Simulation summary

[PBEsol] PtAu in P-6m2, #187: ΔHf = 0.05 eV atom⁻¹
[PBEsol] W2MoSi6 in C222, #21 (remark: doubtful: it includes the strain energy of another functional's geometry): ΔHf = -0.44 eV atom⁻¹
[PBE] Cd2Hg2Mg3ZnSe8 in Cm: ΔHf = -0.76 eV atom⁻¹
[PBE] ordered Ta0.5Nb0.5N in Pmc21, #26: ΔHf = -0.80 eV atom⁻¹